Computed values

According to rev-vdW-DF2, TaWMo2S8 [Cm] (-1.2% biaxial strain in the (100) plane) has a D(E) averaged from about 0.4 eV below to about 0.4 eV above EF of 0.289 states/eV per atom, an E(ε) − E(0) of 4.700 meV/atom and a direction-averaged in-plane stress σip (positive for tension) of -3.357 GPa.
According to GFN1-xTB (tight binding), VWMo₂Se₈ [#44] (remark: doubtful: it relaxed to a cell whose proportions differ from the given one's by over 8%) has a D(E) averaged from about 0.4 eV below to about 0.4 eV above EF of 0.469 states/eV per atom.
According to HSE06+D3(BJ), Hf₃Ti₂Se₇Te₃ [#156] has a D(E) averaged from about 0.4 eV below to about 0.4 eV above EF of 0.198 states/eV per atom.
According to PBEsol, Sc₄SiGe₃ [#8] (ordered Cm structure) has a D(E) averaged from about 0.4 eV below to about 0.4 eV above EF of 0.515 states/eV per atom.
According to r2SCAN, pyrite IrSe₂ has a D(E) averaged from about 0.4 eV below to about 0.4 eV above EF of 0.725 states/eV per atom, a polycrystalline shear modulus in the Voigt-Reuss-Hill approximation of 68.88 GPa, an aggregate Young's modulus Y (VRH) of 178.8 GPa, a single-crystal elastic constant C11 of 260.5 GPa, a single-crystal elastic constant C12 of 90.84 GPa and a single-crystal elastic constant C44 of 59.91 GPa.
According to PBEsol, Fe₃CoPt₄Ni₄ [#25] (+5.4% shear, axes [001] and [100]) has a D(E) averaged from about 0.4 eV below to about 0.4 eV above EF of 0.909 states/eV per atom, a near-EF spin polarization of -50.22 %, a largest local magnetic moment (spin contribution) of 2.981 μB, an E(ε) − E(0) of 15.81 meV/atom and a tangential stress of 7.597 GPa.
At the HSE06 level, PdNi4Cu4In3 [P3m1] (at 3 GPa) shows a D(E) averaged from about 0.4 eV below to about 0.4 eV above EF of 0.336 states/eV per atom.
According to r2SCAN, Si₂CGe [#8] ((001) biaxial strain, ε = +1.5%) has a D(E) averaged from about 0.4 eV below to about 0.4 eV above EF of 0.071 states/eV per atom, an E(ε) − E(0) of 5.148 meV/atom and a direction-averaged in-plane stress σip (positive for tension) of 3.655 GPa.
According to PBEsol, MgIn₇La₄Pt₂Li₂ [#1] ((001) biaxial strain, ε = -0.5%) has a D(E) averaged from about 0.4 eV below to about 0.4 eV above EF of 0.624 states/eV per atom, an E(ε) − E(0) of 0.371 meV/atom and a direction-averaged in-plane stress σip (positive for tension) of -0.541 GPa.
According to PBEsol, In₆O₃N₂ [#12] has a D(E) averaged from about 0.4 eV below to about 0.4 eV above EF of 0.256 states/eV per atom, a polycrystalline shear modulus in the Voigt-Reuss-Hill approximation of 23.55 GPa, an aggregate Young's modulus Y (VRH) of 65.31 GPa, a Poisson's ratio (Voigt–Reuss–Hill average) of 0.387, an isotropic aggregate VP of 4.078 km s⁻¹ and a transverse elastic wave velocity in the polycrystal of 1.752 km s⁻¹.
According to v2-sregTM, Hf₄ZrMn₅ [#123] (FM) has a D(E) averaged from about 0.4 eV below to about 0.4 eV above EF of 1.507 states/eV per atom and a largest local magnetic moment (spin contribution) of 0.032 μB.
According to r2SCAN-L, InFeIr₂ [#221] has a D(E) averaged from about 0.4 eV below to about 0.4 eV above EF of 0.584 states/eV per atom, a near-EF spin polarization of -41.01 % and a largest local magnetic moment (spin contribution) of 3.149 μB.